Computed values

Within r2SCAN+rVV10, antifluorite Na2S (Fm-3m) is found to have a magnetic moment of 0.00 μB per atom.

Within r2SCAN+U, CrRuCl$_{6}$ (P$\bar{3}$1m, No. 162) (remark: the magnetic order is undecided) is found to have a magnetic moment of 0.00 μB per atom.

Within r2SCAN+rVV10, Hf$_{2}$OSe$_{3}$ (P$\bar{3}$m1, No. 164) is found to have a magnetic moment of 0.00 μB per atom.

BaYMn$_{4}$P$_{4}$ (P4/mmm, No. 123) was studied in r2SCAN, where its magnetic moment equals 0.00 μB per atom.

Within vdW-DF3-opt2, CaBiO$_{2}$Br (P2$_{1}$/m, No. 11) is found to have a magnetic moment of 0.00 μB per atom.

Within r2SCAN, CdPdO$_{3}$ (R$\bar{3}$, No. 148) is found to have a magnetic moment of 0.00 μB per atom.

Within r2SCAN+U, SrCoTi$_{2}$O$_{6}$ (R3, No. 146) is found to have a magnetic moment of 0.00 μB per atom.

Within r2SCAN, Mg$_{2}$VB$_{6}$ (P6/mmm, No. 191) is found to have a magnetic moment of 0.00 μB per atom.

B$_{3}$O$_{4}$F (P2$_{1}$, No. 4) was studied in r2SCAN, where its magnetic moment equals 0.00 μB per atom.

Within r2SCAN, MoNi$_{2}$P$_{3}$ (P$\bar{6}$m2, No. 187) is found to have a magnetic moment of 0.00 μB per atom.

Within r2SCAN+D3, cubic potassium hexabromoplatinate(IV) is found to have a magnetic moment of 0.00 μB per atom.

Within r2SCAN+rVV10, Tl$_{2}$ReO$_{2}$F$_{4}$ (C2/m, No. 12) is found to have a magnetic moment of 0.00 μB per atom.